Calculated properties

With GFN1-xTB (tight binding), we obtain for orthorhombic ordered Si₀.₅Ge₀.₃₇₅Sn₀.₁₂₅ (space group Pmm2, No. 25) a softest optical mode frequency at q = 0 (negative if unstable) of 41.23 cm⁻¹.
Calculations on BaSrAs2O6 (space group Cm) with MACE-MPA-0 (machine-learned potential) yield a softest optical mode frequency at q = 0 (negative if unstable) of -113.0 cm⁻¹.
Calculations on Ba5YN6 (space group C2/m) with MACE-MPA-0 (machine-learned potential) yield a softest optical mode frequency at q = 0 (negative if unstable) of 32.47 cm⁻¹.
With DFT (PBEsol), we obtain for tetragonal P₂O₂Te (space group I4/mmm, No. 139) a softest optical mode frequency at q = 0 (negative if unstable) of -382.1 cm⁻¹.
Calculations on hexagonal Li₂NbVTe₄ (space group P-6m2, No. 187) with DFT (r2SCAN) yield a softest optical mode frequency at q = 0 (negative if unstable) of 35.82 cm⁻¹.
With optPBE-vdW, we obtain for Nb2WAl (space group P4/mmm) a softest optical mode frequency at q = 0 (negative if unstable) of 145.6 cm⁻¹.
With rev-vdW-DF2, we obtain for ZrSeHBr (space group R3m) a softest optical mode frequency at q = 0 (negative if unstable) of 121.1 cm⁻¹.
With MACE-MPA-0 (machine-learned potential), we obtain for orthorhombic Ba₂ZnAsBi (space group Cmc2₁, No. 36) a softest optical mode frequency at q = 0 (negative if unstable) of 30.62 cm⁻¹.
Calculations on Ni5Cu4Sn2Sb (space group P3m1) with MACE-MPA-0 (machine-learned potential) yield a softest optical mode frequency at q = 0 (negative if unstable) of 30.34 cm⁻¹.
With HISS, we obtain for cubic Ca₈Pd (space group Fm-3m, No. 225) a softest optical mode frequency at q = 0 (negative if unstable) of 64.66 cm⁻¹.
Calculations on rhombohedral AuSbO₂ (space group R-3m, No. 166) with SevenNet-l3i5 (machine-learned potential) yield a softest optical mode frequency at q = 0 (negative if unstable) of -205.9 cm⁻¹.
With PET-OMat-S (machine-learned potential), we obtain for Ti2MoAl3 (space group Cmmm) a softest optical mode frequency at q = 0 (negative if unstable) of 183.8 cm⁻¹.
Calculations on Ca2ScBiO6 (space group Fm-3m) with DFT (PBEsol) yield a softest optical mode frequency at q = 0 (negative if unstable) of -237.3 cm⁻¹.
With DFT (r2SCAN), we obtain for C3H9Br2IS (space group C2/c) (at 2 GPa) a softest optical mode frequency at q = 0 (negative if unstable) of 20.76 cm⁻¹.
With hybrid DFT (HSE06), we obtain for CrMoC2 (space group P-6m2) a softest optical mode frequency at q = 0 (negative if unstable) of 280.5 cm⁻¹.
With SevenNet-0 (machine-learned potential), we obtain for Cu3Fe7Ni2Pd2 (space group P4mm) a softest optical mode frequency at q = 0 (negative if unstable) of 32.32 cm⁻¹.